Simulation summary

- rock-salt MgO, antimony replacing magnesium (SbMg): r2SCAN with HSE06 band edges (remark: a charge may not be stable; the host's gap may be too narrow) (+1/0) level relative to the valence band maximum 5.98 eV, donor ionization energy (+1/0) 0.55 eV, acceptor ionization energy (0/-1) 6.16 eV, (0/-1) level's depth below the conduction band minimum 0.38 eV
- 3R-MoS2, titanium at an interstitial site (Ti_i): DD-RSH-CAM (remark: a lower state may be missing; a less sure level; may be too deep; less sure for a partly filled d or f shell; a charge may not be stable; this method missed its lab check) (+2/+1) level relative to the valence band maximum 0.98 eV, (+2/+1) level's depth below the conduction band minimum 0.41 eV, (+1/0) level relative to the valence band maximum 1.15 eV, donor ionization energy (+1/0) 0.23 eV
- 4H-SiC, boron replacing silicon neighboring boron replacing carbon (BSi–BC), energetically preferred configuration in each charge state: r2SCAN meta-GGA (remark: the pair may not be bound; not checked against measurements) (-1/-2) level relative to the valence band maximum 1.45 eV, pressure derivative of the (-1/-2) level position above the valence-band maximum 2 meV/GPa, pressure coefficient of EC − ε(-1/-2) 0 meV/GPa
- C_B next to an adsorbed H atom in freestanding single-layer h-BN: r2SCAN+rVV10 (remark: such values missed their lab check) acceptor ionization energy (0/-1) 5.76 eV, vacuum-referenced (0/-1) charge transition level -0.28 eV
- monoclinic HfO2 (P21/c), N on O's site, on the O site with 3 Hf neighbours at a mean 2.08 Å, net spin 1 μB at charge +2 and 0 μB at charge +1, in a metastable form at charge +1: r2SCAN meta-GGA (remark: it has rearranged away from the named sites; one charge is never the lowest (negative U); this method missed its lab check) (+2/+1) level relative to the valence band maximum 1.27 eV, (+2/+1) level's depth below the conduction band minimum 3.31 eV
- diamond-cubic Ge (Fd-3m), selenium substitutional (SeGe), total magnetic moment 0 μB for q = +2 and 1 μB for q = +1: HSE06 hybrid DFT (+2/+1) level relative to the valence band maximum 0.30 eV, (+2/+1) level's depth below the conduction band minimum 0.49 eV [experiment: Ge (Fd-3m): defect level above the valence band 0.22 eV (single crystal, for Se, double donor, singly ionised Se+ level, Fermi level spectroscopy), defect level below the conduction band 0.27 eV (single crystal, for Se, double donor, neutral Se0 level, Fermi level spectroscopy)]
- HfSiO4 (I4_1/amd), indium replacing hafnium (InHf): DD-RSH-CAM (remark: a lower state may be missing; the carriers may be the host's own; a charge may not be stable; this method missed its lab check) (-1/-2) level relative to the valence band maximum 8.22 eV, (-1/-2) level's depth below the conduction band minimum 0.65 eV
- Ge-for-S substitution in a freestanding 1T-phase SnS2 monolayer: dielectric-dependent range-separated hybrid r2SCAN (remark: the same atoms are lower as another defect; such values missed their lab check) acceptor ionization energy (0/-1) 2.37 eV, (0/-1) level's depth below the conduction band minimum 1.22 eV, vacuum-referenced (0/-1) charge transition level -5.66 eV, (+2/0) level relative to the valence band maximum 1.59 eV, (+2/0) level's depth below the conduction band minimum 1.99 eV, vacuum-referenced (+2/0) charge transition level -6.43 eV
- O on S's site in free-standing monolayer SnS (puckered): r2SCAN+rVV10 (remark: the same atoms are lower as another defect; one charge is never the lowest in HSE06 (negative U); such values missed their lab check) (-1/-2) level relative to the valence band maximum 1.99 eV, (-1/-2) level's depth below the conduction band minimum -0.12 eV, vacuum-referenced (-1/-2) charge transition level -2.96 eV
- N_O in amorphous In-Ga-Zn-O (In:Ga:Zn = 2:1:2), O site originally coordinated by Zn (1.96 Å) and three In (2.10, 2.18 and 2.33 Å): r2SCAN meta-GGA (remark: a learned potential made the glass; not checked against measurements, and a related check on crystals missed; one site in one model; may include the glass's own relaxation; includes a lasting rearrangement of the glass) (+1/-1) level relative to the valence band maximum 1.15 eV
- indium gallium zinc oxide (InGaZnO4) (P2/m), nitrogen replacing oxygen (NO), ordered-cation cell, O site, neighbours 2 Ga + 2 Zn, d_avg = 1.99 Å, M = 1 μB (q = +2), M = 2 μB (q = +1), metastable at q = +1: HISS (remark: one charge is never the lowest (negative U); this method missed its lab check) (+2/+1) level relative to the valence band maximum 3.82 eV, (+2/+1) level's depth below the conduction band minimum 0.22 eV
- 2H-MoSe2, tantalum at an interstitial site (Ta_i): DD-RSH-CAM (remark: a lower state may be missing; spin-orbit coupling matters here, and is left out; less sure for a partly filled d or f shell; this method missed its lab check) (+2/-1) level relative to the valence band maximum 0.93 eV, (+2/-1) level's depth below the conduction band minimum 0.46 eV
- Pb_W point defect in suspended monolayer 2H-WS2: r2SCAN+rVV10 (remark: such values missed their lab check) (-1/-2) level relative to the valence band maximum 1.99 eV, (-1/-2) level's depth below the conduction band minimum -0.01 eV, vacuum-referenced (-1/-2) charge transition level -3.96 eV
- wurtzite GaN (P6_3mc), potassium replacing gallium (KGa): DD-RSH-CAM (+1/0) level relative to the valence band maximum 1.24 eV, donor ionization energy (+1/0) 2.39 eV, acceptor ionization energy (0/-1) 1.59 eV, (0/-1) level's depth below the conduction band minimum 2.04 eV, (-1/-2) level relative to the valence band maximum 2.01 eV, (-1/-2) level's depth below the conduction band minimum 1.62 eV
- CaF2 (Fm-3m), Mg on Ca's site: HSE06 hybrid DFT (remark: the carriers may be the host's own; a charge may not be stable; the host's gap may be too narrow) (0/-2) level relative to the valence band maximum 9.24 eV, (0/-2) level's depth below the conduction band minimum 0.20 eV
- InAl7N8 (Cm), interstitial As, an ordered alloy: DD-RSH-CAM (remark: a lower state may be missing; not converged with the cell's size; this method missed its lab check) acceptor ionization energy (0/-1) 3.52 eV, (0/-1) level's depth below the conduction band minimum 1.71 eV
- t-ZrO2, silicon replacing oxygen (SiO): DD-RSH-CAM (remark: an unsure finite-size correction) (+6/+4) level relative to the valence band maximum 5.18 eV, (+6/+4) level's depth below the conduction band minimum 1.49 eV
- CH3 substituting for Se in freestanding monolayer 2H-WSe2: dielectric-dependent range-separated hybrid r2SCAN (remark: the same atoms are lower as another defect; such values missed their lab check) (+1/0) level relative to the valence band maximum 1.43 eV, donor ionization energy (+1/0) 1.15 eV, vacuum-referenced (+1/0) charge transition level -4.34 eV, acceptor ionization energy (0/-1) 2.10 eV, (0/-1) level's depth below the conduction band minimum 0.48 eV, vacuum-referenced (0/-1) charge transition level -3.67 eV
- Si2ON2 (Cmc21), Er on Si's site: HSE06 hybrid DFT (remark: the host's gap may be too narrow; not checked against measurements; 4f levels left out) acceptor ionization energy (0/-1) 0.96 eV, (0/-1) level's depth below the conduction band minimum 5.64 eV
- beta-Si3N4 (P6_3/m), carbon replacing silicon neighboring boron replacing silicon (CSi–BSi), energetically preferred configuration in each charge state: r2SCAN meta-GGA (remark: its two charges lie on unlike sites or axes; not checked against measurements) (+1/0) level relative to the valence band maximum 0.04 eV, pressure derivative of the (+1/0) level position above the valence-band maximum -6 meV/GPa, pressure coefficient of EC − ε(+1/0) 20 meV/GPa
- rhombohedral AlF3, chlorine at an interstitial site (Cl_i): r2SCAN with HSE06 band edges (remark: a lower state may be missing; the host's gap may be too narrow; the guest may have taken a host atom's site) acceptor ionization energy (0/-1) 5.43 eV, (0/-1) level's depth below the conduction band minimum 5.09 eV
- Ru interstitial in a-Ta2O5, cell average, taking the minimum-energy configuration from each cell: r2SCAN+rVV10 on r2SCAN geometries (remark: not checked against measurements; a learned potential made the glass) (+4/+3) level relative to the valence band maximum 1.44 eV, (+3/+2) level relative to the valence band maximum 2.01 eV, (+2/+1) level relative to the valence band maximum 2.48 eV, (+1/0) level relative to the valence band maximum 2.60 eV
- zinc telluride (ZnTe) (F-43m), hafnium replacing zinc (HfZn): G0W0 from r2SCAN + r2SCAN+rVV10 relaxation energies (remark: spin-orbit coupling matters here, and is left out; less sure for a partly filled d or f shell; a charge may not be stable; not converged with the cell's size; not checked against measurements) (-1/-2) level relative to the valence band maximum 2.42 eV
- alpha-quartz SiO2, palladium replacing silicon (PdSi), net magnetization 2 μB (q = 0), 1 μB (q = -1), metastable geometry for q = -1: HSE06 hybrid DFT (remark: the spin is unsure; a lower state was found) acceptor ionization energy (0/-1) 2.92 eV, (0/-1) level's depth below the conduction band minimum 4.90 eV
- bixbyite In2O3 (Ia-3), Cr on In's site, in its lowest form at each charge: HSE06 hybrid DFT (remark: not checked against measurements) (+2/+1) level relative to the valence band maximum 0.60 eV, pressure derivative of the (+2/+1) level position above the valence-band maximum -22 meV/GPa, pressure coefficient of EC − ε(+2/+1) 60 meV/GPa
- an extra Al atom in amorphous AlN, mean over cells' lowest sites: PBEsol on r2SCAN geometries (remark: not checked against measurements; a learned potential made the glass; an electronic state is unsure; a charge between them is left out, as it didn't stay on the guest) (+3/+1) level relative to the valence band maximum 1.16 eV
- ZB GaAs, chromium replacing gallium (CrGa), total magnetic moment 2 μB for q = +1 and 3 μB for q = 0: DD-r2SCAN (remark: may be a broken-symmetry spin state) (+1/0) level relative to the valence band maximum 0.16 eV, donor ionization energy (+1/0) 1.19 eV [experiment: GaAs (F-43m): defect level above the valence band 0.5 eV (for Cr, hole trap, donor-like, Cr3+/Cr4+ level of isolated Cr on Ga site, approximate, photocapacitance and DLTS), defect level above the valence band 0.4 eV (for Cr, donor, substitutional, absorption photoionization)]
- an adatom of Cl on free-standing monolayer InSe: rev-vdW-DF2 (remark: such values missed their lab check) (+1/0) level relative to the valence band maximum 0.96 eV, donor ionization energy (+1/0) 0.50 eV, vacuum-referenced (+1/0) charge transition level -5.20 eV
- β-Ga2O3 (C2/m), lithium replacing gallium (LiGa), energetically preferred configuration in each charge state: HSE06 hybrid DFT (remark: not checked against measurements) acceptor ionization energy (0/-1) 1.35 eV, pressure derivative of the (0/-1) level position above the valence-band maximum -7 meV/GPa, pressure coefficient of EC − ε(0/-1) 54 meV/GPa
- wurtzite AlN, aluminum-site vacancy neighboring germanium replacing aluminum (VAl–GeAl), energetically preferred configuration in each charge state: r2SCAN meta-GGA (remark: not checked against measurements) (-1/-2) level relative to the valence band maximum 1.97 eV, pressure derivative of the (-1/-2) level position above the valence-band maximum 11 meV/GPa, pressure coefficient of EC − ε(-1/-2) 31 meV/GPa
- wurtzite CdS, arsenic replacing sulfur (AsS): DD-RSH-CAM (remark: an unsure finite-size correction; this method missed its lab check) (+5/+3) level relative to the valence band maximum 0.48 eV, (+5/+3) level's depth below the conduction band minimum 2.33 eV
- rhombohedral YOF (R-3m), carbon replacing oxygen (CO): r2SCAN with HSE06 band edges (remark: an unsure finite-size correction; the host's gap may be too narrow) (+6/+4) level relative to the valence band maximum 1.97 eV, (+6/+4) level's depth below the conduction band minimum 4.67 eV, (+4/+2) level relative to the valence band maximum 2.65 eV, (+4/+2) level's depth below the conduction band minimum 3.99 eV